[r²SCAN with semicore states] amorphous In-Ga-Zn-O (In:Ga:Zn = 1:3:2), Zn atom (bonded to 5 O at 1.90 to 2.38 Å), undefected host, quenched structure no. 6 (remark: such values missed their lab check; a learned potential made the glass): quadrupole coupling C_Q of ⁶⁷Zn = -26.1 MHz
[RPBE//rev-vdW-DF2] reaction Ni(iPr-amd)* → Ni* + iPr-amd* on Al-terminated NiAl(100), iPr-amd: N,N'-diisopropylacetamidinate (remark: this method puts whole depositions too far uphill): reaction energy (each species adsorbed separately) = -0.85 eV
[RPBE on r²SCAN+rVV10 geometries] MFM capacitor at V = 0 (film: Pca21 ZrO₂ (111), both electrodes: Ru (0001)), 6 cation planes thick, hcp Ru strained to fit the film, abrupt single-domain model, polarization counted from cubic fluorite, with 1/2 O added for each outermost cation at its top interface, at the top electrode (remark: the same calculation in r2SCAN+rVV10 missed its lab check; includes any change in the interface's bonding): change in the electron barrier on polarization switching (pointing away from the electrode minus toward it) = -0.10 eV
[HSE06-D3(BJ)//r²SCAN+rVV10 with a ωB97M-V cluster correction] Si(111), with one H on each top Si atom, etch step (*Si)2SiI2 + I2(g) → (*Si)SiI3 + *SiI (I2 breaking the Si-Si back bond; once the site has reacted with 1 HI), 1.15 nm² cell (remark: r2SCAN+rVV10 missed its lab check on barriers; a lower path may exist; other bonds change too; the saddle covers only part of the step): activation barrier (from the adsorbed state) = 2.01 eV, transition-state energy (relative to the separated reactants) = 1.49 eV, reverse barrier (from an intermediate) = 0.27 eV, overall barrier (largest rise from any state to a later one) = 2.01 eV
[PBEsol on HSE06 geometries] GaN, Mg replacing Ga neighboring B replacing Ga (Mg_Ga–B_Ga), charge 0, spin 1/2, about C1 symmetry, nucleus: Ga with 4 N at 1.92 to 1.94 Å, 1.93 Å from the atom with the most spin (remark: the isotropic part lacks core polarization): isotropic ⁶⁹Ga hyperfine coupling a = -84.0 MHz, axial ⁶⁹Ga hyperfine coupling b (A∥ = a + 2b) = -1.85 MHz
[r²SCAN+rVV10] hydroxylated α-cristobalite SiO₂(101) (single silanols, 4.9 OH/nm²), band of the O-H stretch of weakly hydrogen-bonded OH bonded to Si (the higher in wavenumber of 2 such; 2 modes per cell) at the reacting site after the step O-SiMe3* + AlCl3 → O-AlCl2* + SiMe3Cl (earlier: SiMe3(NMe2) binds at O-H and loses NMe2 as HNMe2), cell area 1.6 nm² (remark: such values missed their lab check in r2SCAN+rVV10; the product may have lower forms; rough for a hydrogen-bonded group): anharmonic wavenumber (Morse estimate) = 3556 cm-1
[ωB97X-D3(BJ)] transition state of the gas-phase ligand exchange Ni(CH2CHCH2)Cp + SiF4 → NiCpF + SiF3CH2CHCH2, spin multiplicity 1, reaction step 1/2 (remark: spin-contaminated): magnitude of the imaginary frequency = 141 cm-1, Ni-Si distance (additional bond between the two reactants) = 2.70 Å, Ni-Si Mayer bond order (additional bond between the two reactants) = 0.16, total Hirshfeld charge on the first reactant's atoms = 0.42 e, magnitude of the net spin population on the first reactant's atoms = 0.01
[HSE06 on r²SCAN geometries] amorphous In-Ga-Zn-O (In:Ga:Zn = 3:1:1), O atom (bonded to 3 In; 3.66 Å from the defect) at an O vacancy holding one H (charge -1; as H on metal; the missing O was bonded to 2 In and 2 Zn; nearest metals Zn at 1.9 Å, In at 2.2 Å, In at 2.3 Å, Zn at 2.3 Å and Zn at 3.0 Å) (remark: such values missed their lab check; a learned potential made the glass; it may ionize in a larger cell; metals trap two of the electrons, and in HSE06 such forms are almost never as stable as charge +1): quadrupole coupling C_Q of ¹⁷O = 5.91 MHz
[r²SCAN ΔSCF on r²SCAN+rVV10 geometries] clean (-111) face of HfO₂ in the monoclinic phase, C atom (in C9H17N2Zr; bonded to 3 H and N; 1.6 Å above the adsorbate-free surface's top heavy atom) of the adsorbed product of the step ZrCp(NMe2)3 → Zr(C5H5)(NMe2)2* + NMe2*, surface coverage 0.76 nm⁻² (remark: its lab check passed, but had no case like this; the product may have lower forms): core-level C 1s binding energy (from the vacuum level of the adsorbate-free surface, calibrated to one measured line) = 291.07 eV
[DFT-r2SCAN] c-BAs, Bi replacing B (Bi_B), total magnetic moment 0 μB for q = +2 and 1 μB for q = +1 (remark: this method missed its lab check): transition level above valence band (+2/+1) = 0.26 eV, transition level below conduction band (+2/+1) = 1.11 eV
[DFT-HSE06] an O vacancy with added F near the interface of Al2O3 on GaN(0001), 1.1 Å into the amorphous Al2O3 from interface 2, the N face, (000-1), of GaN against Al2O3 (remark: one site in one model; a nearby site is lower; a lower state of another sort isn't counted; a lower structure may be missing; not checked against measurements): binding energy (positive if bound) relative to a free F atom (Fermi level at the VBM of GaN) = 5.66 eV
[PBEsol on HSE06 geometries] zircon (ZrSiO₄), oxygen divacancy (Va_O–Va_O), charge -3, spin 1/2, about C1 symmetry, nucleus: O with 1 Si at 1.70 Å and 2 Zr at 2.10 to 2.20 Å, 3.8 Å from the atom with the most spin (remark: the sign means little, as η is near 1): quadrupole coupling eQVzz/h of ¹⁷O = -2.26 MHz